First-principles data

Within SOGGA11, triclinic Al2SnI4Br2 (P1) (remark: doubtful: it includes the strain energy of another functional's geometry) is found to have an energy of mixing from Al2SnI6 and Al2SnBr6 in the R3 structure of 3.060 meV/atom.

triclinic Al2SnI2Br4 (P1) was studied in SOGGA11 (remark: doubtful: it includes the strain energy of another functional's geometry), where its energy of mixing from Al2SnI6 and Al2SnBr6 in the R3 structure equals 3.027 meV/atom.